Within HSE06 hybrid DFT, trigonal HfMoSe2Te2 in P-3m1, No. 164 (on the lattice of HfZrSe2Te2) (remark: doubtful: the gap is so narrow that the bands may be crossed or inverted) is found to have a calculated minimum direct band gap of 0.555 eV.

Within DFT-LDA, RbLiZrF6 in P312 is found to have a calculated minimum direct band gap of 7.134 eV.